| Formula | Space group | Case | Method | Remark | Highest Γ-point phonon frequency [1/cm] | experimental value |
|---|---|---|---|---|---|---|
| VNi2Al | P4/mmm | +2% biaxial strain in the (001) plane, other dimensions held | DFT-r2SCAN | without LO-TO splitting | 313 | - |
| Au4AgGa | Cmmm, no. 65 | - | PET-MAD-S 1.6 (machine-learned potential) | without LO-TO splitting | 155 | - |
| elemental silicon | C2/m, no. 12 | +2.4% (010) biaxial strain | Stillinger-Weber (force field) | without LO-TO splitting | 578 | unstrained Si (Fd-3m): highest zone-centre phonon = 523 cm⁻¹ (298 K, Raman scattering) |
| CsLiAgF6 | P-31c, no. 163 | - | PET-MAD-S 1.6 (machine-learned potential) | without LO-TO splitting | 546 | - |
| In3GaAs2Sb2 | Amm2, no. 38 | - | N12 | without LO-TO splitting | 207 | - |
| Pt2Al3 | P-3m1 | +1.2% uniaxial strain along [0001] | DFT-r2SCAN | without LO-TO splitting | 348 | - |
| TiCoPtAl | I-4m2, no. 119 | - | DFT-HSE06 | without LO-TO splitting | 363 | - |
| LaAlBi2 | P6/mmm, no. 191 | - | MACE-MPA-0 (machine-learned potential) | without LO-TO splitting | 357 | - |